With MS2, we obtain for V2AlC MAX phase (space group P63/mmc) a density of 4.97 g/cm³ and a states at Fermi level of 0.59 per eV per atom. When it is measured, the density is 4.81 g/cm³ (polycrystal).
With DFT (r2SCAN), we obtain for Lu2MnSn2 (space group P4/mbm) a largest atomic moment of 4.09 μB, a magnetisation of 0.00 T, a size of the spin polarisation at Fermi level of 0.00 % and a lead of parallel spins over the best other order of -14 meV per magnetic atom.
Calculations on rutile-type CoF2 with hybrid DFT (HSE06) yield a computed least direct gap of 5.05 eV, a density of 4.55 g/cm³ and an energy above competing phases of -429 meV/atom. Measurements on CoF2 (P42/mnm) find a density of 4.46 g/cm³ (298 K).
Calculations on NaMgAs (space group P4/nmm) with hybrid DFT (HSE06) yield a computed band gap of 1.78 eV.
Calculations on BaMg3TiN4 (space group P-1) with DFT (r2SCAN) yield a net magnetic moment of 0.00 μB/atom.
With DFT (r2SCAN), we obtain for the (001) surface of FeCo4Ga (space group C2/m) a surface energy of 2.19 J/m2.
Calculations on AsTe2 (space group P-3m1) with rev-vdW-DF2 yield a formation energy of 0.01 eV/atom.
Calculations on ordered AgGaSe1.5S0.5 (space group C2) with hybrid DFT (HSE06) yield a computed least direct gap of 1.59 eV, a density of 5.35 g/cm³ and an energy above competing phases of 3 meV/atom.